InP (space group F-43m) doped with Sn to 1.2×10²¹ cm⁻³ (6.25% substitution of In), neutral dopant repeated periodically, cell clamped at the dopant-free r2SCAN+rVV10 lattice, SO coupling ignored by r2SCAN meta-GGA (remark: the same calculation in HSE06 missed its lab check) => calculated change in the band gap on doping (between the host-like band edges) -0.116 eV
gas-phase dissociative electron attachment e⁻ + MoCp2Me2 → MoCp2Me + CH3⁻ by B2GP-PLYP-D3(BJ)//ωB97X-D3(BJ) (remark: not checked against measurements) => thermochemical threshold energy at 0 K 2.05 eV
4H-silicon carbide, silicon divacancy (VSi–VSi), Si(k) and Si(k) sites, total magnetization 2 μ_B (q = 0) and 3 μ_B (q = -1) by HISS (remark: the same atoms are lower as another defect; the spin is unsure; may be a broken-symmetry spin state; this method missed its lab check) => transition level above valence band (0/-1) 2.11 eV, transition level below conduction band (0/-1) 1.57 eV
complex of SiCl3I with AlClI2 formed when SiCl4 and AlI3 exchange ligands in the gas phase, S = 0 by PBE0-D3(BJ)//ωB97X-D3(BJ) (remark: not checked against measurements) => enthalpy at 298 K relative to the separated reactants -25.7 kJ/mol
wurtzite AlN [P63mc], interstitial Au by r2SCAN with HSE06 band edges (remark: a lower state may be missing; a charge may not be stable) => zero phonon line (hole capture at charge 0) 4.23 eV, relaxation energy (hole capture at charge 0) 1.18 eV, mean phonon energy (hole capture at charge 0) 67 meV, classical barrier to nonradiative capture (hole capture at charge 0) 1.97 eV, emission width at 300 K (hole capture at charge 0) 0.72 eV
dried amorphous SiO2 substrate with exposed, strained silicon sites and 1.4 × 10¹⁴ free OH groups per cm², C atom (bonded to H, C and N; one of 2 alike) of intact adsorbed imidazole, adsorbed at an areal density of 0.69/nm² by r2SCAN ΔSCF on r2SCAN+rVV10 geometries (remark: not checked against measurements; one small patch, and a learned potential made the glass; the surface is metastable, as it has a lower form) => core-level C 1s binding-energy shift (relative to C bonded to H, C and N in gaseous imidazole, 1.37 and 1.37 Å from its heavy neighbours) 1.81 eV, initial-state part of the C 1s shift (relative to C bonded to H, C and N in gaseous imidazole, 1.37 and 1.37 Å from its heavy neighbours) 2.60 eV, final-state (screening) part of the C 1s shift (relative to C bonded to H, C and N in gaseous imidazole, 1.37 and 1.37 Å from its heavy neighbours) -0.79 eV
rutile germania [P42/mnm, tetragonal], N substituting for O (NO), energetically preferred configuration in each charge state by HSE06 hybrid DFT (remark: not checked against measurements) => relaxation volume (charge -1, Fermi level at the valence band top) 3.0 Å³, relaxation volume (charge -1, Fermi level at the conduction band bottom) -5.5 Å³, slope of the formation energy with tensile biaxial strain in the (001) plane (charge -1, Fermi level at the valence band top) -58 meV/%, slope of the formation energy with tensile strain under uniaxial stress along [100] (charge -1, Fermi level at the valence band top) -16 meV/%
ferroelectric orthorhombic hafnia, Zr at an interstitial site (Zr_i), at the lowest point of the migration energy curve by r2SCAN meta-GGA (remark: depends on the cell's size; a rival form or path lies close; not checked against measurements) => relaxation volume (charge +4, Fermi level at the valence band top) 29.7 Å³, relaxation volume (charge +4, Fermi level at the conduction band bottom) 36.8 Å³
hydrolytic cleavage of the indium–phosphorus bond of the InP model compound In(OH)2(H2O)-PH2 by H2O in an aqueous medium, 1 further explicit water, in pure water, hydrolysis by ωB97M-V/SMD//B3LYP-D4 (remark: this method missed its lab check; the change with temperature is unreliable; the metal has fewer neighbors than in many solids, so may react far more easily than its film; the metal may hold too few waters; ωB97M-V's barriers on metals are below measured ones) => Gibbs energy barrier at 80 °C (largest rise from the reactants or any minimum reached first) 107.5 kJ/mol, log10 of the Eyring rate per bond in s⁻¹ (80 °C, in pure water) -3.0, Gibbs energy barrier at 160 °C (largest rise from the reactants or any minimum reached first) 119.9 kJ/mol, log10 of the Eyring rate per bond in s⁻¹ (160 °C, in pure water) -1.5
AlCl3 adsorbed on hydroxylated MgO(111), with 13.1 bridging OH per nm², coverage 1.09 per nm², intact by rev-vdW-DF2//r2SCAN+rVV10 (remark: not checked against measurements) => adsorption energy (against half a free Al2Cl6 molecule) -2.05 eV
Al(CH3)2 adsorbed on Al/Ni-terminated NiAl(110) precovered with 12.8 Al per nm², 0.94 nm² cell by rev-vdW-DF2 (remark: an adsorbed state may be short-lived) => net Bader charge on the adsorbate 0.22 e, work function change on adsorption 0.04 eV, highest harmonic wavenumber of the adsorbate 3008 cm-1
aqueous-phase Ge–Ge cleavage reaction of GeHF2-GeH3 (a cluster model for Ge) with F⁻, associative pathway, 3 additional explicit waters, etchant concentration 1 mol/L by LC-ωPBE-D3(BJ)/SMD//B3LYP-D4 (remark: this method missed its lab check; B3LYP-D4 and ωB97M-V disagree, so the saddle may be misplaced; ωB97M-V's barriers for Ge and SiGe are far above those from measured etch rates) => Gibbs energy barrier at 25 °C (largest rise from the reactants or any minimum reached first) 147.8 kJ/mol, log10 of the Eyring rate per bond in s⁻¹ (25 °C, 1 mol/L of etchant) -13.1